## Ba₃GaN₃ in P6₃/m, neutral N vacancy, nitrogen chemical potential at its upper limit
r²SCAN results
E_f: 0.88 eV

## MgSnSb2 in I-42d
r2SCAN+rVV10 results
ρ: 4.68 g/cm³
formation energy ΔE_cp relative to the most competing phases: 22 meV/atom
cohesion energy: 2.91 eV per atom

## Ba₃Si₂As₄ in C2/c
HSE06 results
calculated direct gap E_g^dir: 1.40 eV

## β-indium(II) selenide in P6₃/mmc
an optimally tuned hybrid (PBE-based, with a spin-orbit correction) results
calculated lowest direct band gap minus fundamental band gap from the optimally tuned hybrid: 0.00 eV